First-principles data

Hf₂InN [P6₃/mmc], S interstitial (Sᵢ) by r2SCAN meta-GGA (remark: with one N atom pushed out of its site) => relaxation volume of one S interstitial 24.3 Å^3
Tm4HfN5 [I4/m] by r2SCAN meta-GGA (remark: 4f moments left out) => magnetization M 0.00 μ_B/atom